tetragonal ordered MnCoNiSn₀.₅Ge₀.₅(112) surface [P4̄m2, no. 115] by RPBE (remark: on (112), C next to Co, Mn and Ni, O to Co, Mn and Sn) -> barrier to splitting gaseous CO in RPBE 1.03 eV, barrier to splitting adsorbed CO in RPBE 2.68 eV, transition-state energy for splitting CO in RPBE 1.03 eV
tetragonal Ge₂W(001) surface [I4/mmm, no. 139] by RPBE (remark: on (001), C next to Ge and W, O to Ge) -> barrier to splitting gaseous CO in RPBE 0.86 eV, barrier to splitting adsorbed CO in RPBE 1.36 eV, transition-state energy for splitting CO in RPBE 0.86 eV, energy of CO's fragments side by side in RPBE 0.28 eV
tetragonal NdNiSb₂(101) surface [P4/nmm, no. 129] by RPBE (remark: on (101), C next to Nd, Ni and Sb, O to Nd) -> barrier to splitting gaseous CO in RPBE 0.84 eV, barrier to splitting adsorbed CO in RPBE 2.10 eV, transition-state energy for splitting CO in RPBE 0.84 eV
tetragonal NiSb₂Sm(001) surface [P4/nmm, no. 129] by RPBE (remark: on the Sm side of (001), nearest to Sb and Sm) -> barrier to splitting gaseous CO in RPBE 1.59 eV, barrier to splitting adsorbed CO in RPBE 2.26 eV, transition-state energy for splitting CO in RPBE 1.59 eV